Simulation summary

hexagonal Y₃Mg [P6₃/mmc, no. 194] by DFT-r2SCAN -> magnetization M 0.00 μB/atom
ScTiGe [I4/mmm] by DFT-r2SCAN -> magnetization M 0.54 μB/atom
monoclinic BaMn₃O₆ [C2/m, no. 12] by DFT-r2SCAN (remark: the magnetic order is undecided) -> magnetization M 0.39 μB/atom
trigonal barium zinc niobate [P3̄m1, no. 164] by DFT-r2SCAN -> magnetization M 0.00 μB/atom
orthorhombic YAg₆Zn₆ [Immm, no. 71] by DFT-r2SCAN -> magnetization M 0.00 μB/atom
Cu3VSe4 [P-43m] by DFT-PBEsol -> magnetization M 0.00 μB/atom
Ru2Ir [Cmcm] by r2SCAN+rVV10 -> magnetization M 0.00 μB/atom
ReAl2 [Fddd] by DFT-r2SCAN (remark: the magnetic order is undecided) -> magnetization M 0.17 μB/atom
tetragonal V₃B₂ [P4/mbm, no. 127] by DFT-r2SCAN -> magnetization M 0.00 μB/atom
tetragonal BaCd₂V₂O₈ [I4₁/acd, no. 142] by r2SCAN+U -> magnetization M 0.00 μB/atom
monoclinic LaMoO₄ [C2/c, no. 15] by DFT-r2SCAN -> magnetization M 0.00 μB/atom
MnAl3 [P-6m2] by DFT-r2SCAN -> magnetization M 0.09 μB/atom
cubic Sr₄MnTi₃O₁₂ [Im3̄m, no. 229] by r2SCAN+U -> magnetization M 0.00 μB/atom
perovskite TbTiO₃ by DFT-r2SCAN (remark: 4f moments left out) -> magnetization M 0.20 μB/atom
rhombohedral MgZr(BO₃)₂ [R3̄, no. 148] by DFT-r2SCAN -> magnetization M 0.00 μB/atom
rhombohedral Bi₂InSe₄ [R3̄m, no. 166] by optB88-vdW -> magnetization M 0.00 μB/atom
tetragonal SrAuSi₃ [I4mm, no. 107] by DFT-r2SCAN -> magnetization M 0.00 μB/atom
Sc2Cu3 [Cmcm] by DFT-r2SCAN -> magnetization M 0.00 μB/atom
orthorhombic LaPd₅P₂ [Immm, no. 71] by DFT-r2SCAN -> magnetization M 0.00 μB/atom
Cr2Rh3 [Cmcm] by r2SCAN+rVV10 -> magnetization M 0.00 μB/atom
triclinic LuIn₁₇Al₆O₃₆ [P1, no. 1] by DFT-r2SCAN -> magnetization M 0.00 μB/atom
tetragonal Ti₄MnSb₂ [I4/mcm, no. 140] by DFT-r2SCAN -> magnetization M 0.13 μB/atom
trigonal CaZn₂F₆ [P3̄1m, no. 162] by DFT-r2SCAN -> magnetization M 0.00 μB/atom
tetragonal Ti₂Nb₃Mo₄ [I4/mmm, no. 139] by DFT-r2SCAN -> magnetization M 0.00 μB/atom